An O atom (neighbours Ga at 1.89 Å (which has 4 O), In at 2.12 Å (3 O), In at 2.15 Å (5 O); 3.39 Å from the defect) at an O vacancy (charge 0; the missing O was bonded to 2 In and 2 Zn; nearest metals In at 1.5 Å, Zn at 2.3 Å, In at 2.3 Å, Zn at 3.3 Å and Ga at 3.4 Å) in amorphous InGaZnO4 of low density (5.24 g/cm³) (1 eV broadening, energy scale calibrated to ZnO's measured peak) was studied in LAK with a full core hole on r2SCAN geometries (remark: not checked against measurements; a learned potential made the glass), where its peak cross-section of the O K-edge absorption (1st of 3 peaks) equals 0.78 Mb, its peak cross-section of the O K-edge absorption (2nd of 3 peaks) equals 0.97 Mb and its peak cross-section of the O K-edge absorption (3rd of 3 peaks) equals 0.44 Mb.